DFT results

| Crystal | Symmetry | Functional | Result |
|---|---|---|---|
| β-CoO4S | - | r²SCAN+U | number of electrons in occupied 3d states per Co atom 7.2; barycentre of the filled part of the Co 3d band referenced to the valence band edge Ev -2.26 eV; number of electrons in occupied 3p states per S atom 1.2; barycentre of the filled part of the S 3p band referenced to the valence band edge Ev -6.76 eV; number of electrons in occupied 2p states per O atom 4.9; barycentre of the filled part of the O 2p band referenced to the valence band edge Ev -3.55 eV |
| Hf3Ru2Zn | P4/mmm | r2SCAN meta-GGA | number of electrons in occupied 5d states per Hf atom 3.1; hafnium 5d band centre (filled states only, Fermi level at zero) -2.77 eV; number of electrons in occupied 4d states per Ru atom 7.3; ruthenium 4d band centre (filled states only, Fermi level at zero) -2.98 eV; number of electrons in occupied 3d states per Zn atom 9.9; zinc 3d band centre (filled states only, Fermi level at zero) -7.55 eV |
| SiC2N6H12F6 | C2/m | r²SCAN+rVV10 | number of electrons in occupied 1s states per H atom 0.5; barycentre of the filled part of the H 1s band referenced to the valence band edge Ev -7.46 eV; number of electrons in occupied 2p states per F atom 5.7; barycentre of the filled part of the F 2p band referenced to the valence band edge Ev -3.90 eV |
| GdS3Y | Pnma | r2SCAN meta-GGA | number of electrons in occupied 5d states per Gd atom 1.8; number of electrons in occupied 4f states per Gd atom 7.1; barycentre of the filled part of the Gd 4f band referenced to the valence band edge Ev -4.70 eV; number of electrons in occupied 4d states per Y atom 1.8; number of electrons in occupied 3p states per S atom 4.7; barycentre of the filled part of the S 3p band referenced to the valence band edge Ev -2.22 eV |
| ScPd2Al2 | C2/m | r2SCAN meta-GGA | number of electrons in occupied 3d states per Sc atom 1.7; scandium 3d band centre (filled states only, Fermi level at zero) -2.50 eV; number of electrons in occupied 4d states per Pd atom 9.3; palladium 4d band centre (filled states only, Fermi level at zero) -3.96 eV; number of electrons in occupied 3p states per Al atom 2.3; aluminum 3p band centre (filled states only, Fermi level at zero) -3.32 eV |
| CaRa4Se5 | R-3m | r²SCAN+rVV10 | number of electrons in occupied 4p states per Se atom 5.5; barycentre of the filled part of the Se 4p band referenced to the valence band edge Ev -0.90 eV |
| BaAu2Ga5 | Immm | r2SCAN meta-GGA | number of electrons in occupied 4p states per Ga atom 2.2; gallium 4p band centre (filled states only, Fermi level at zero) -3.75 eV |
| C12H14N2O | P21 | r²SCAN+rVV10 | number of electrons in occupied 2p states per C atom 2.9; barycentre of the filled part of the C 2p band referenced to the valence band edge Ev -4.58 eV; number of electrons in occupied 1s states per H atom 0.7; barycentre of the filled part of the H 1s band referenced to the valence band edge Ev -5.62 eV; number of electrons in occupied 2p states per O atom 4.8; barycentre of the filled part of the O 2p band referenced to the valence band edge Ev -3.26 eV |